First-principles data

crystal, space group, system, method, remark, result
Cu2SiSe3, Imm2, -, r2SCAN-L, -, density of states within about 0.2 eV of the Fermi energy 0.092 states/eV per atom
Mo1 S3 Te1 Ti1, P3m1, -, DFT (PBEsol), -, density of states within about 0.2 eV of the Fermi energy 0.453 states/eV per atom; maximum site-projected spin moment 0.000 Bohr magnetons
Ag1 Sn2 Te3, Immm, -, DFT (PBEsol), -, density of states within about 0.2 eV of the Fermi energy 0.378 states/eV per atom; shear modulus (VRH average) 21.14 GPa; E_VRH 56.32 GPa; Poisson's ratio (Voigt–Reuss–Hill average) 0.332; longitudinal sound velocity vl (polycrystalline) 3.417 km/s; S-wave velocity of the polycrystalline material 1.713 km/s
Ni1 Pt2 Ti1, I4/mmm, -, TPSS, -, density of states within about 0.2 eV of the Fermi energy 0.674 states/eV per atom; ⟨vF⟩ 3.087 10⁵ m/s
C1 Ge1 Si1, P3m1, at 1.5 GPa, r2SCAN meta-GGA, -, "density of states within about 0.2 eV of the Fermi energy 0.175 states/eV per atom; directionally averaged bare plasma frequency 4.162 eV; unscreened plasma energy in the basal plane 4.418 eV; bare c-axis plasma frequency ωp,c 3.596 eV; orientationally averaged ρλ figure of merit 21.75 10⁻¹⁶ Ω m²; bulk resistivity × MFP, basal plane 20.11 10⁻¹⁶ Ω m²"
La2 Mg1 Y1, P4mm, -, r2SCAN meta-GGA, -, density of states within about 0.2 eV of the Fermi energy 1.257 states/eV per atom; ⟨vF⟩ 2.905 10⁵ m/s
Sc2NiTl, P4/mmm, -, r2SCAN meta-GGA, -, density of states within about 0.2 eV of the Fermi energy 0.544 states/eV per atom; ⟨vF⟩ 5.148 10⁵ m/s
In1 Rh2 Zn1, P4/mmm, +2% biaxial strain in the (110) plane, DFT (PBEsol), -, density of states within about 0.2 eV of the Fermi energy 0.337 states/eV per atom; ⟨vF⟩ 5.912 10⁵ m/s; E(ε) − E(0) 11.45 meV per atom; ⟨σ∥⟩ (tension positive) 5.959 GPa
Mg2Pt6C, Fm-3m, -, SCAN, -, density of states within about 0.2 eV of the Fermi energy 0.135 states/eV per atom
MgSc2Zr, P4/mmm, -, SCAN, -, density of states within about 0.2 eV of the Fermi energy 1.047 states/eV per atom; ⟨vF⟩ 2.404 10⁵ m/s
C2 Ge1 Si7, R3m, at 2 GPa, DFT (PBEsol), -, density of states within about 0.2 eV of the Fermi energy 0.125 states/eV per atom
Al1 Ru2 Sc3, P4/mmm, -, PBEsol+SOC, -, density of states within about 0.2 eV of the Fermi energy 0.510 states/eV per atom
Co1 Pt2 Sn1, P4/mmm, on the lattice of RhPt2Sn, r2SCAN+rVV10, -, density of states within about 0.2 eV of the Fermi energy 0.390 states/eV per atom; ⟨vF⟩ 4.986 10⁵ m/s; near-EF spin polarization -17.50 %; maximum site-projected spin moment 1.941 Bohr magnetons
Cu2 Ni1 Sn4, C2/m, -, DFT (PBEsol), -, density of states within about 0.2 eV of the Fermi energy 0.353 states/eV per atom; shear modulus (VRH average) 41.35 GPa; E_VRH 108.2 GPa; Poisson's ratio (Voigt–Reuss–Hill average) 0.308; longitudinal sound velocity vl (polycrystalline) 4.204 km/s; S-wave velocity of the polycrystalline material 2.214 km/s
Mo1 Si6 Ti1 Zr1, P2, -, DFT (PBEsol), -, density of states within about 0.2 eV of the Fermi energy 0.269 states/eV per atom; shear modulus (VRH average) 131.0 GPa; E_VRH 311.6 GPa; Poisson's ratio (Voigt–Reuss–Hill average) 0.190; longitudinal sound velocity vl (polycrystalline) 8.127 km/s; S-wave velocity of the polycrystalline material 5.029 km/s
Ge3 Pb1 Si3 Sn1, Pm, -2% biaxial strain in the (001) plane, r2SCAN+SOC, -, density of states within about 0.2 eV of the Fermi energy 0.063 states/eV per atom
Nb5 V3, P4/mmm, on the lattice of V3Mo5, HSE06 hybrid DFT, -, density of states within about 0.2 eV of the Fermi energy 1.149 states/eV per atom
Ag1 Cu5, P4/mmm, -0.75% uniaxial strain along [110], r2SCAN+SOC, -, density of states within about 0.2 eV of the Fermi energy 0.289 states/eV per atom
N3 Ta2 V1, R32, -, DFT-LDA, -, density of states within about 0.2 eV of the Fermi energy 0.070 states/eV per atom
N4 Nb2 Ta1 V1, P3m1, -, r2SCAN meta-GGA, -, density of states within about 0.2 eV of the Fermi energy 0.091 states/eV per atom
Y2RuNi, P4/mmm, -, rev-vdW-DF2, -, density of states within about 0.2 eV of the Fermi energy 0.504 states/eV per atom
Cu1 Ni1 Pd2 Ti2 Zn2, P-4m2, -, r2SCAN meta-GGA, -, density of states within about 0.2 eV of the Fermi energy 0.726 states/eV per atom
P2 Se1 V1 Y4, P2/m, -, AM05, -, density of states within about 0.2 eV of the Fermi energy 0.487 states/eV per atom; near-EF spin polarization 22.57 %; maximum site-projected spin moment 2.885 Bohr magnetons
Au2 Ge2 Sc1 Y1, P3m1, -, HSE06 hybrid DFT, "doubtful: the average over energy may be far from the value at the Fermi level itself, and can even change the other way", density of states within about 0.2 eV of the Fermi energy 0.213 states/eV per atom
Hf1 Mo1 Se2 Te2, P-6m2, on the lattice of TiMoSe2Te2, r2SCAN+rVV10, -, density of states within about 0.2 eV of the Fermi energy 0.426 states/eV per atom
N1 Sn1 Sr1, P4/nmm, -, r2SCAN meta-GGA, -, "density of states within about 0.2 eV of the Fermi energy 0.182 states/eV per atom; directionally averaged bare plasma frequency 5.083 eV; unscreened plasma energy in the basal plane 6.136 eV; bare c-axis plasma frequency ωp,c 1.486 eV; orientationally averaged ρλ figure of merit 22.23 10⁻¹⁶ Ω m²; bulk resistivity × MFP, basal plane 15.63 10⁻¹⁶ Ω m²"
osmium diboride (OsB2), P6_3/mmc, -, HSE06 hybrid DFT, -, density of states within about 0.2 eV of the Fermi energy 0.251 states/eV per atom
Ba4 P1 Si1, P4/mmm, -, HSE06 hybrid DFT, -, density of states within about 0.2 eV of the Fermi energy 0.553 states/eV per atom; shear modulus (VRH average) 12.72 GPa; E_VRH 33.06 GPa; single-crystal elastic constant C11 44.10 GPa; single-crystal elastic constant C12 25.64 GPa; single-crystal elastic constant C13 12.76 GPa
Rh5 Ti1, Cmmm, +1% uniaxial strain along [001], HISS, -, "density of states within about 0.2 eV of the Fermi energy 0.572 states/eV per atom; E(ε) − E(0) 1.313 meV per atom; σ (uniaxial, tension positive) 3.088 GPa"
Pd1 Pt2 Sb2, R-3m, +2% uniaxial strain along [1-100], HSE06 hybrid DFT, -, "density of states within about 0.2 eV of the Fermi energy 0.317 states/eV per atom; E(ε) − E(0) 1.516 meV per atom; σ (uniaxial, tension positive) 1.324 GPa"
Mo1 Sb1 Zn1, I4mm, -, r2SCAN+D3(BJ)+SOC, -, density of states within about 0.2 eV of the Fermi energy 0.751 states/eV per atom; ⟨vF⟩ 2.730 10⁵ m/s
Al4 Sb3 Se1, Pmm2, -, DFT-LDA, -, density of states within about 0.2 eV of the Fermi energy 0.310 states/eV per atom